An O atom (bonded to 3 In and 1 Zn; 3.37 Å from the defect) at an O vacancy holding one H (charge +1; as H on metal; the missing O was bonded to 3 In and 1 Zn; nearest metals In at 2.0 Å, In at 2.2 Å, Zn at 2.3 Å, In at 2.4 Å and Zn at 3.2 Å) in amorphous mixed oxide of indium, gallium and zinc in the atomic proportions 4:1:1 was studied in HSE06 on r2SCAN geometries (remark: such values missed their lab check; a learned potential made the glass; the sign means little, as η is near 1), where its ¹⁷O quadrupole coupling C_Q (eQV_zz/h) equals 1.86 MHz.
Within r2SCAN on r2SCAN+rVV10 geometries, a surface Ru atom (bonded to 9 Ru, and to 2 C of the adsorbate; level with the adsorbate-free surface's top heavy atom) beside intact adsorbed benzotriazole on pristine ruthenium (0001) substrate (at a coverage of 0.99/nm²) is found to have a Bader effective charge of ruthenium in the ground state of 0.08 e and a QTAIM charge of Ru in the presence of the core hole, including the hole's charge of -0.22 e.
the reaction AlCl2I* → AlClI* + Cl* on Al/Ir-terminated IrAl(110) was studied in r2SCAN+rVV10//rev-vdW-DF2 (remark: this method puts whole depositions too far uphill), where its ΔrE for separately adsorbed species equals 0.38 eV.
Within RPBE//rev-vdW-DF2, the reaction CH3N(CH2)CH3* → N(CH3)2* + CH2* on Al-terminated γ-TiAl(110) (remark: not checked against measurements) is found to have a ΔrE for separately adsorbed species of -0.51 eV.
InP (F-43m) with Se replacing 3.12% of the P atoms (6.1×10²⁰ cm⁻³) (regular array of uncharged dopant atoms, r2SCAN+rVV10-optimized cell of the undoped host, spin-orbit effects omitted) was studied in HSE06 on r2SCAN geometries (remark: this method missed its lab check; the sampled k-points may miss some valleys), where its blue shift of the absorption edge of the undoped host at the same electron concentration in jellium equals 1.061 eV, its optical effective mass of the undoped host with the same number of electrons added in a jellium background equals 0.266 m₀ and its unscreened free-carrier plasma energy of the undoped crystal with as many electrons and a uniform neutralising background equals 1.78 eV.
The etch step Cl2(g) → Cl (held as an anion, near the surface but with no covalent bond to it) + Cl (on the site's own Si and its neighbour Si), with the surface's Si-Si parted (the first reaction of Cl2 near the Si-Si back bond of (*Si)2(*SiCl)SiCl) on Si(100)-(2×1), with one Cl on each dimer atom (1.18 nm² cell) was studied in rev-vdW-DF2//r2SCAN+rVV10 (remark: not checked against measurements), where its adsorption energy of the reactant in the initial state, negative when bound equals -0.16 eV and its reaction energy referenced to the separated reactants equals -0.22 eV.
loss of one F atom from adsorbed SiF₃ to the surface, forming SiF₂* and F*, on Si-terminated TiSi₂ (C54) (111) was studied in rev-vdW-DF2, where its breaking Si-F bond distance at the TS equals 2.32 Å, its magnitude of the imaginary vibrational wavenumber at the saddle point, slab kept rigid equals 82 cm⁻¹, its net adsorbate charge at the transition state from Bader analysis equals -0.92 e and its zero-point energy correction to the forward activation energy equals -0.03 eV.
the gas-phase reaction Al(iPr-amd)I2 → AlHI2 + CH3CH(CH3)NC(CH3)NC(CH3)CH3 (iPr-amd: N,N'-diisopropylacetamidinate) was studied in rev-vdW-DF2//PBE0-D3(BJ) (remark: not checked against measurements), where its reaction enthalpy at 298 K equals 287.6 kJ mol⁻¹.
The reaction Si-O + H2O → Si-OH + H-O of one molecule with one Si-O bond in amorphous MgSiO₃ network (averaged over 3 representative bonds) was studied in rev-vdW-DF2 on r2SCAN+rVV10 geometries (remark: barely checked against measurements; a learned potential made the glass; probably about 0.2 eV too low, to judge by coupled cluster on molecules; the search is unsure in glasses with a metal; at some sites the attacked bond doesn't fully break), where its energy of the transition state with respect to the separated reactants (free molecule and glass) equals 1.38 eV.
A nitrogen-on-aluminum antisite defect (N(Al)) in wurtzite aluminium nitride (P6₃mc, No. 186) (charge +3, spin 1/2, about Cs symmetry, nucleus: Al with 4 N at 1.87 to 1.91 Å, 1.91 Å from the atom with the most spin) was studied in r2SCAN on HSE06 geometries (remark: the isotropic part lacks core polarization), where its isotropic ²⁷Al HFCC equals -26.1 MHz and its b(²⁷Al) = (A∥ − A_iso)/2 equals 1.29 MHz.
Within DFT (r2SCAN), O at an interstitial site in amorphous In-Ga-Zn oxide (In:Ga:Zn = 1:2:1 at. ratio) (site relaxing to a peroxide at q = 0, first O: d(O–Ga) = 1.91, 2.11 Å, second O: d(O–Ga) = 1.95 Å, d(O–Zn) = 2.03 Å) (remark: a learned potential made the glass; not checked against measurements, and a related check on crystals missed; a single hole may be bound too weakly; one site in one model; includes a lasting rearrangement of the glass) is found to have a (0/−) defect level below the bottom of the conduction band of 0.49 eV, a (−/2−) defect level below the bottom of the conduction band of 1.10 eV, a (0/−) defect level above the top of the valence band of 1.00 eV and a (−/2−) defect level above the top of the valence band of 0.39 eV.
Within HSE06 on r2SCAN+rVV10 geometries, rock salt Al0.67Sc0.33N with Ca on 4.17% of the cation sites and O on 4.17% of the anion sites (stress-free, one quasi-random Al30Sc16Ca2N46O2 cell) (remark: the same calculation in r2SCAN+rVV10 missed its lab check) is found to have an energy relative to the wurtzite phase of 144.2 meV per formula unit.